Computed values

PBEsol on HSE06 geometries run on 3C-SiC (F-43m, #216), Be_Si, 3C polytype, charge 0, spin 1, about C2v symmetry, nucleus: C with 1 Be at 1.79 Å and 3 Si at 1.86 to 1.87 Å, 3.16 Å from the atom with the most spin, mean of 2 alike finished: isotropic ¹³C hyperfine coupling a = 6.18 MHz, axial ¹³C hyperfine coupling b (A∥ = a + 2b) = 4.03 MHz, net spin on the atom (in its Voronoi cell) = 0.114 electrons